According to DFT-PBE, a (10-10) film of zinc (about 12 Å thick, with Ag for the outermost Zn) (remark: doubtful) has a substituent–host nearest-neighbor distance in the film of 2.871 angstrom.